Calculated properties

| Formula | Case | Theory | Remark | Stable charge state at the VBM of 4H-SiC [e] | Defect charge state with the Fermi level at the conduction band edge of 4H-SiC [e] |
|---|---|---|---|---|---|
| interstitial hydrogen near the 4H-SiC(1-100)/SiO2 interface | 5.6 Å from interface 2 in a-SiO2, bonded to 1 O for q = +1 and to 1 Si for q = -1 | r2SCAN | one site in one model; shallow levels aren't counted | 1 | -1 |